Calculated properties

compound & space group & system & theory & result \\
\hline
NiPdFe & No. 187 & - & mBEEF & DOS near E$_F$ (about ±0.2 eV) 0.782 states/eV per atom; ⟨v$_F$⟩ 3.571 10⁵ m/s; spin polarisation of the electronic states near the Fermi level -68.16 %; maximum local spin moment 3.126 μ_B; energy difference ΔE with respect to the C2/m phase 68.06 meV atom⁻¹ \\
ZnRu$_4$Ni$_2$Hf & No. 38 & (001)-plane biaxial strain: -2.25% & AM05 & DOS near E$_F$ (about ±0.2 eV) 0.911 states/eV per atom \\